Crystal, Symmetry, Functional, Density of states within about 0.2 eV of the Fermi level [states/eV per atom]
orthorhombic VTa2NbC4, No. 65, optPBE-vdW, 0.403
tetragonal WCo2GeSi2, No. 99, PBEsol, 0.647